## ZrSn2S2Se4 [C2/m]
rVV10 results
shear modulus (Hill average): 15.77 GPa
Young's modulus (Hill average): 40.83 GPa
Poisson's ratio (Hill average): 0.294